At the PBEsol level, tetragonal RbKBi2P2O (space group I4mm) shows a calculated E_gap of 0.0 eV.

At the PET-OMat-S+D3(BJ) (machine-learned potential) level, wurtzite ZnO (space group P63mc) (-1.2% biaxial strain in the (10-10) plane) shows a strain energy per atom of 2.031 meV/atom and a mean biaxial stress (tension positive) of -2.181 GPa.

According to N12, monoclinic ReAu3Cu (space group C2/c) (-1% (100) biaxial strain) has a net magnetic moment μ of 0.2 μB/atom.

According to r2SCAN+D3(BJ), trigonal ordered HfSe1.8Te0.2 (space group P3m1) (-1% (0001) biaxial strain) has a cell volume per atom of 25 Å3/atom.

At the PBEsol level, trigonal Mn5NiCu4 (space group P3m1) (remark: not the ground state; doubtful: the run may have ended in a false, metastable or unconverged electronic or spin state) shows a net magnetic moment μ of 0.3 μB/atom.

According to PBEsol, cubic SrZnYTaO6 (space group F-43m) (remark: without LO-TO splitting) has a highest-frequency Γ mode without LO–TO splitting of 879 cm^-1.

At the LDA level, Bi2Te3-type indium sesquitelluride (space group R-3m) (+4.5% shear deformation between [1-100] and [11-20]) shows an average DOS within approximately ±0.2 eV of the Fermi level of 0.320 states/eV per atom.

According to BEEF-vdW, monoclinic ordered ZrPtTe1.5Se2.5 (space group Pm) (uniaxial [010] strain of +1.6%, laterally clamped) has a strain energy per atom of 2.027 meV/atom and an applied uniaxial stress (σ > 0 for tension) of 1.459 GPa.

According to HSE06, orthorhombic ordered Sn0.5Ge2.5C (space group Pmm2) (remark: doubtful: it includes the strain energy of another functional's geometry) has a formation energy of 0.5 eV per atom.

According to PBEsol+DMFT, tetragonal NbW7 (space group P4/mmm) has a largest persistent d-electron local moment in the paramagnet of 0.029 Bohr magnetons, a largest equal-time local magnetic moment of any d shell of 1.692 Bohr magnetons and a quasiparticle mass enhancement 1/Z of 1.009.

According to GLLB-SC, monoclinic HfS2Br2 (space group C2/m) ((001) in-plane biaxial strain of +4.5%, no out-of-plane cell relaxation) has a calculated E_gap of 2.7 eV.

According to r2SCAN, orthorhombic elemental chlorine (Cl) (space group Cmce) (at a pressure of 3 GPa) has a calculated minimum direct band gap of 2.959 eV.

According to HSE06, rhombohedral Y2NiZnO6 (space group R-3) has a formation energy of -2.4 eV per atom.

According to r2SCAN, tetragonal Pb5Bi2OSe (space group P4/mmm) (using the Ba5Bi2OSe cell parameters) has an average DOS within approximately ±0.2 eV of the Fermi level of 0.162 states/eV per atom.

According to HSE06, triclinic CaZrSiGeO7 (space group P1) (-2.4% (001) biaxial strain) has a calculated minimum direct band gap of 6.575 eV, a strain energy per atom of 11.15 meV/atom and a mean biaxial stress (tension positive) of -5.619 GPa.

At the r2SCAN level, monoclinic NiPtAu2Ag4 (space group Pm) (-3% (001) biaxial strain) shows a longest center-to-vertex distance in the Au coordination polyhedron of 3.008 angstrom and a (001) out-of-plane strain of 2.871 %.